DFT results

[HSEsol] CsIBr2 [No. 166]: bulk elastic modulus = 11 GPa
[PET-OMat-S (machine-learned potential)] KRbZrClI3Br2 [P1]: bulk elastic modulus = 4 GPa
[PBEsol] Ga4Al2P5Sb [P3m1]: bulk elastic modulus = 76 GPa
[HSE06+D3(BJ)] Lu2IClBr4 [No. 1]: bulk elastic modulus = 14 GPa
[PBE0] SnSrAg2Cl6 [No. 146]: bulk elastic modulus = 24 GPa
[MACE-MPA-0 (machine-learned potential)] AgLaSb [No. 194]: bulk elastic modulus = 59 GPa
[PET-OMAD-S (machine-learned potential)] InZr2 [No. 139]: bulk elastic modulus = 93 GPa
[PBEsol] IrNiCu2Al4 [Pmmm]: bulk elastic modulus = 165 GPa
[PBEsol] TaTi2ZrN4 [No. 10]: bulk elastic modulus = 298 GPa
[LDA] Li2MgGeTe4 [I-4]: bulk elastic modulus = 29 GPa
[PBEsol] AuZrBeLi [No. 216]: bulk elastic modulus = 120 GPa
[PBEsol] VAlCa2O6 [No. 225]: bulk elastic modulus = 192 GPa